Formula, Space group, System, Theory, Remark, ²⁹Si isotropic hyperfine coupling constant [MHz], A_dip(²⁹Si) (A∥ = A_iso + 2A_dip) [MHz]
β-Si3N4, P63/m, "Pt substituting for Si, charge +1, spin 1/2, about Cs symmetry, nucleus: Si with 4 N at 1.71 to 1.74 Å, 3.15 Å from the atom with the most spin", PBEsol on HSE06 geometries, the isotropic part lacks core polarization, -7.70, -1.43